Computed values

| crystal | space group | functional | result |
|---|---|---|---|
| B$_7$AsO$_{12}$ | #2 | r2SCAN | volume 12 Å3/atom |
| AcVO$_4$ | #141 | a fit to the RPA's screening (on r2SCAN's bands) | inverse screening length 1.35 Å⁻¹ |
| Y$_3$SiN$_4$F | #140 | r2SCAN+U ΔSCF, scaled to measurement | estimated energy of the first Ce³⁺ 4f–5d absorption band 1.95 eV |
| Cs$_2$Ni$_3$Ge$_5$ | #166 | r2SCAN+rVV10 | shear modulus G 17 GPa; Young's modulus E 42 GPa |